Simulation summary

[r²SCAN on r²SCAN+rVV10 geometries] bare cubic TaN(100), distorted, intact adsorbed CF3COOH, coverage 0.65 per nm² (remark: the thin slab distorts; the surface is metastable, as it has a lower form): work function after adsorption = 3.81 eV
[r²SCAN on r²SCAN+rVV10 geometries] bare Ir(111), intact adsorbed SiBr4, coverage 0.98 per nm² (remark: at best metastable, as a reacted form is lower): work function after adsorption = 5.37 eV
[r²SCAN on r²SCAN+rVV10 geometries] clean (111) surface of aluminum, intact adsorbed MoF6, adsorption density 0.91 nm⁻² (remark: at best metastable, as a reacted form is lower): work function after adsorption = 5.51 eV
[r²SCAN on r²SCAN+rVV10 geometries] bare Co(0001), reacted H2Se (split into Se (on Co) and 2 × H (on Co)), coverage 1.19 per nm² (remark: other products may be lower): work function after adsorption = 5.06 eV
[r²SCAN on r²SCAN+rVV10 geometries] bare C54-TiSi2(001), intact adsorbed TiBr4, coverage 0.64 per nm² (remark: the thin slab distorts; the surface is metastable, as it has a lower form; partly dissociated, with a bond stretched by over 18%): work function after adsorption = 4.28 eV
[r²SCAN on r²SCAN+rVV10 geometries] clean (111) surface of copper, intact adsorbed Et2S, adsorption density 1.14 nm⁻²: work function after adsorption = 3.33 eV